First-principles data

Formula; Symmetry; System; Functional; Remark; Result
CsNa2Bi; #59; V_Bi^0, 32 atoms per supercell, pure elements as reference; PBEsol; -; defect formation energy 2.34 eV
Mg2Sc2RhAg3; #139; -; HSE06; -; atomic volume 18.3 Å^3/atom
Y3Sc2Al2N7; #12; -; PBEsol; -; "a-axis length 5.575 Å; unit cell dimension b 3.219 Å; cell length c 18.31 Å"
Sc6Bi2SbSe3; C2/m; -; PET-MAD-S 1.6 (machine-learned potential); -; compression modulus 65 GPa
In5AlN5As; #1; V_In^0 (site 1 of 5), 24 atoms per supercell, pure elements as reference; HSE06; doubtful: it includes the strain energy of another functional's geometry; defect formation energy 2.09 eV
Cd5S2Se2Te; Cm; (010) surface, 8.6 Å film; SCAN+rVV10; -; electron affinity χ 4.17 eV
VCoGe; #62; -; BLYP; -; density of states N(E) averaged over approximately EF ± 0.4 eV 0.926 states/eV per atom
SrMg11Ni; #2; V_Mg^0 (next to 10 Mg), 26 atoms per supercell, pure elements as reference; LDA; doubtful: it includes the strain energy of another functional's geometry; defect formation energy 0.80 eV